Simulation summary

We ran PBEsol on TiRh2Au6 (Immm) (remark: doubtful: the cell and its end members may not have kept one structure) and found that its E_mix (ref. TiRh8 and TiAu8, both I4/mmm) is 9.630 meV/atom.